Simulation summary

With SevenNet-0 (machine-learned potential), we obtain for Nb1 O6 Pb2 Sn1 (P4/mmm, #123) a ΔHf of -1.68 eV/atom. With r²SCAN, we obtain for O1 Rb1 Se1 Ti1 (Pmm2, #25) (remark: doubtful: it includes the strain energy of another functional's geometry) a ΔHf of -1.76 eV/atom. Calculations on Bi1 Fe1 (Cmcm, #63) with MACE-MPA-0 (machine-learned potential) (remark: not the ground state; doubtful: it relaxed to a cell whose proportions differ from the given one's by over 8%) yield a ΔHf of 0.31 eV/atom. Calculations on Sc3GaN4 (Cmmm) with PBE yield a ΔHf of -1.41 eV/atom. With PBE+D3(BJ), we obtain for S1 Se3 V1 Zr1 (P3m1, #156) a ΔHf of -1.06 eV/atom. Calculations on Cr1 F7 Na2 Zn1 (Imma, #74) with PBE+U yield a ΔHf of -2.95 eV/atom. With LDA, we obtain for Hg1 O4 Pb2 Pd1 (P4/mmm, #123) (remark: doubtful: it relaxed to a cell whose proportions differ from the given one's by over 8%) a ΔHf of -0.90 eV/atom. Calculations on Co3 Fe1 Lu2 (P63/mmc, #194) with PBE yield a ΔHf of -0.26 eV/atom. With PBEsol, we obtain for Mo1 P1 (P63/mmc, #194) (remark: doubtful) a ΔHf of -0.74 eV/atom. Calculations on Cd1 Nb2 Se6 (P42/mnm, #136) with PBE yield a ΔHf of -0.48 eV/atom. With r²SCAN, we obtain for SnSi2CO8 (C2) a ΔHf of -2.08 eV/atom. Calculations on Al1 Ga1 In2 O6 (Cm, #8) with SevenNet-0 (machine-learned potential) yield a ΔHf of -1.92 eV/atom.